First-principles data

At the r2SCAN+rVV10 level, bare 2×2-reconstructed Si(111) containing adatoms and rest atoms, following chlorine adsorption to 2.6 × 10¹⁴ cm⁻² (1.53 nm² surface cell) (remark: a rebuilt layer, which a real surface needn't reach; from a provisional projection) shows an ICOHP_avg,before of retained Si–Si back bonds for surface Si that ends up bonded to 1 added Cl of -5.09 eV and a mean ICOHP of the intact Si–Si back bonds after modification, for surface Si bonded to 1 added Cl of -5.34 eV. According to r2SCAN+rVV10, 4H polytype SiC(11-20), adsorbed H coverage 11.2 nm⁻² on the initially clean surface (1.07 nm² surface cell) (remark: from a provisional projection) has a baseline mean ICOHP per surviving C–Si back bond, prior to modification, surface C that goes on to bond 1 added H of -8.58 eV and a mean ICOHP of the intact C–Si back bonds after modification, for surface C bonded to 1 added H of -7.22 eV.